Simulation summary

crystal; system; functional; remark; lowest-energy charge state throughout the 4H-SiC gap [e]
C dangling bond (backed by three Si, a C adatom over a second-layer C) with added F near the interface of SiO2 on the polar faces of 4H-SiC (model 2); 0.4 Å into a-SiO2 from interface 1 (a-SiO2 on Si-face (0001) 4H-SiC); HISS; "one site in one model; shallow levels aren't counted; a lower structure may be missing"; 0.00